Computed values

compound	symmetry	method	DOS within ~0.2 eV of E_F [states/eV per atom]	Fermi-surface average of v_F [10⁵ m/s]
GaSbP₂	P4̄m2	GGA-PBEsol	0.492	5.479